The band of the In-O stretch of O bonded to In and Mo (2 modes per cell) at the reacting site after the step MoO2Cl2 → MoO2Cl* + Cl* on bixbyite In$_{2}$O$_{3}$(111), clean surface (1.8 nm² cell) was studied in r²SCAN+rVV10 (remark: such values missed their lab check in r2SCAN+rVV10; other bonds also changed, which the equation doesn't show; noisy force constants; the product may have lower forms; less sure, as it couples to atoms that were held), where its lowest harmonic frequency in the band equals 344 1/cm, its highest harmonic normal-mode frequency within the band equals 366 1/cm, its harmonic IR band position for out-of-plane polarization equals 365 1/cm and its infrared absorption wavenumber (harmonic approx., in-plane field) equals 345 1/cm.
The divacancy (v$_\text{C}$–v$_\text{C}$) in diamond (C) (charge -1, spin 1/2, about Cs symmetry, nucleus: C with 3 C at 1.50 to 1.51 Å, 3.05 Å from the atom with the most spin) was studied in r²SCAN on HSE06 geometries (remark: may be spin-contaminated), where its Voronoi atomic spin population ρ equals 0.429 electrons.
Within r²SCAN on HSE06 geometries, a Co dopant on a Si site (Co$_\text{Si}$) in 3C-SiC (3C polytype, charge -1, spin 2, about D2d symmetry, nucleus: Si with 4 C at 1.85 to 1.90 Å, 3.07 Å from the atom with the most spin, mean of 4 alike) is found to have a Voronoi atomic spin population ρ of 0.024 electrons.
Within RPBE//r²SCAN+rVV10, the reaction O-H* + WF6 → O-WF5* + HF (first ligand exchange) on GaN(0001), 3/4 OH- and 1/4 H$_{2}$O-terminated at the surface Ga atoms (1.05 nm² cell) (remark: r2SCAN+rVV10 missed its lab check on barriers; a higher saddle may lie on the way; other bonds change too; the polar slab has an unscreened field) is found to have an E$_{a}$ from the adsorbed state of 0.93 eV, an energy of the transition state above the separated reactants of 1.02 eV, a barrier for the back reaction out of an intermediate of 1.02 eV and an effective energy barrier including the desorption step (largest climb from any state to any later state) of 1.02 eV.
Within r²SCAN+rVV10, the etch step (*Cl)(*SbCl)GaCl2 → the surface without it + GaCl3(g) (GaCl3 leaving; once the site has reacted with 3 Cl2) on bare GaSb(110) surface (1.58 nm² cell) (remark: not checked against measurements; it's only for a move to another site; other bonds change too; the saddle may be that of another motion) is found to have an activation energy from an intermediate of 0.74 eV, a barrier for the reverse step, starting from the adsorbed products of 1.24 eV and an overall activation barrier including product desorption (maximum energy increase from any state to a subsequent one) of 1.54 eV.
Within r²SCAN molecular dynamics, one impact of a neutral 5 eV H atom on rearranged form of amorphous Si3N4 with F and NH (incident along the normal, aimed at a point 0.1 Å from the highest Si atom, on a line that passes 0.69 Å from F 0.6 Å above the top and 0.10 Å from Si 0.8 Å below the top, slab at 0 K) (remark: the total energy wasn't well conserved; one trajectory, not a mean; a learned potential made the glass) is found to have a kinetic energy of the atoms remaining in or on the target in the last MD frame (116 fs) of 0.69 eV, a potential energy change at the end of the simulation (116 fs) of 0.70 eV and an energy lost to the surrounding solid (modeled as damping) by the end of the simulation at 116 fs of 0.12 eV.
Within ωB97X-D3(BJ), gaseous Pt(N(CH3)2)(CH3)(cod) (cod: 1,5-cyclooctadiene) is found to have an electric dipole moment of 3.65 D.
A surface O atom (bonded to 3 Zr, and to Zr of the adsorbate; 1.9 Å below the adsorbate-free surface's top heavy atom) beside the adsorbed product of the step O-H* + (O)2Zr(NMe2)2* → (O)3Zr(NMe2)* + HNMe2 (earlier: Zr(NMe2)4 binds at O-H and loses NMe2 as HNMe2, then the grafted group loses NMe2 as HNMe2 to another O-H) on hydroxylated ($\bar{1}$11) surface of monoclinic ZrO$_{2}$ with 4.5 bridging OH groups per nm² (coverage 0.75 per nm²) was studied in r²SCAN+rVV10 (remark: the product may have lower forms), where its d$_{min}$(O–Zr) equals 2.09 Å, its longest O–Zr bond length equals 2.22 Å and its oxygen–zirconium bond distance to the adsorbate equals 2.74 Å.
the reaction CHCHCCHCHCHCCO* → CHCHCCHCHCHC* + CO* on Rh(100) was studied in r²SCAN+rVV10//rev-vdW-DF2 (remark: the same calculation in rev-vdW-DF2 missed its lab check), where its transition-state energy relative to the adsorbed reactant equals 0.62 eV.
Within LAK on r²SCAN geometries, an O atom (bonded to 3 In and 1 Ga; to 2 In and 1 Ga without the defect; 3.84 Å from the defect) at interstitial H (charge -1; as a hydroxyl; nearest metals In at 2.4 Å, Ga at 2.6 Å, In at 2.8 Å, Ga at 3.1 Å and Ga at 3.3 Å) in a-In-Ga-O (cation ratio In:Ga = 1:1) (remark: such values missed their lab check; a learned potential made the glass; metals trap two of the electrons, and in HSE06 such forms are almost never as stable as charge +1) is found to have a C_Q(¹⁷O) of 2.44 MHz.
A surface Zn atom (bonded to 4 O; 1.3 Å below the adsorbate-free surface's top heavy atom; one of 2 alike) beside reacted HCl (split into Cl (on Zn) and H (on O)) on hydroxylated wurtzite ZnO(0001) surface with 5.6 OH per nm² in bridge sites (coverage 0.92 per nm²) was studied in r²SCAN ΔSCF on r²SCAN+rVV10 geometries (remark: its lab check passed, but had no case like this; the slab has an unscreened polarization field; the slab's own field lowers the top's lines by roughly 0.2 eV against the substrate's; other products may be lower), where its Zn 2p3/2 core-level shift with respect to the substrate line equals 0.50 eV and its Zn 2p3/2 initial-state shift vs. the substrate line equals 0.31 eV.
B on Ga's site next to a vacancy of Ga in zinc-blende GaAs (F-43m) (charge -1, spin 1, about Cs symmetry, nucleus: As with 3 Ga at 2.44 to 2.46 Å, 3.78 Å from the atom with the most spin, mean of 2 alike) was studied in r²SCAN on HSE06 geometries, where its Voronoi atomic spin population ρ equals 0.327 electrons.